the TaPt3/4H-SiC(000-1) interface was studied in DFT-r2SCAN, where its interfacial energy γ equals 1.25 J/m2. Within r2SCAN+rVV10 with HSE06 band edges, P-4m2 AlGaAs2(100) [zincblende (110)] on F-43m GaAs(110) (remark: not checked against measurements) is found to have a valence-band edge of AlGaAs2 above that of GaAs of -0.28 eV and a conduction-band edge of AlGaAs2 above that of GaAs of 0.16 eV. As measured, the interface of GaAs with Ga0.5Al0.5As has a valence band offset of 210 meV (GaAs's edge is the higher, deduced from modulation-doped p-channel heterojunction). Within r2SCAN+rVV10, Ba(110) on GaN(11−20) (wurtzite structure) (remark: this method failed its lab check) is found to have a work of separation (WoS) of 1.52 J/m2, an adhesion work (no more than twice the surface energy of the metal) of 0.80 J/m2 and a Young contact angle θ_Y of 0 deg. Within r2SCAN+rVV10, cubic gallium arsenide (111)B/cubic cadmium sulfide (111)A, coincidence cell 3 (remark: not checked against measurements) is found to have a valence-band edge of GaAs above that of CdS of 1.50 eV and a conduction-band edge of GaAs above that of CdS of 0.90 eV.